Calculated properties

InGaZnO4 in the amorphous state, Zn atom (neighbours O at 1.94, 1.94, 2.12, 2.16 and 2.49 Å; nearest metal Zn at 2.89 Å; 4.74 Å from the defect) at an O vacancy (charge +1; the missing O was bonded to 1 In, 1 Ga and 2 Zn; nearest metals Ga at 1.9 Å, Zn at 2.2 Å, Zn at 2.3 Å, In at 2.5 Å and Zn at 3.3 Å) by LAK on r²SCAN geometries (remark: a learned potential made the glass; it may ionize in a larger cell; this form is never the stable one in HSE06) -> net s spin on the atom (in its PAW sphere) 0.006 electrons, net p spin on the atom (in its PAW sphere) 0.004 electrons, net d spin on the atom (in its PAW sphere) 0.001 electrons